fluorinated anatase TiO2 (001) with terminal F at 4.7 atoms per nm², etch step HCl(g) → Cl (on 1 Ti) + H (on 1 O), with the surface's Ti-F formed (HCl splitting its H-Cl bond, starting over Ti and O), 1.28 nm² supercell
functional: HSE06-D3(BJ)//r2SCAN+rVV10
remark: not checked against measurements
activation barrier (from the adsorbed state): 0.19 eV
transition-state energy (relative to the separated reactants): 0.01 eV
reverse barrier: 0.61 eV
overall barrier (largest rise from any state to a later one): 0.19 eV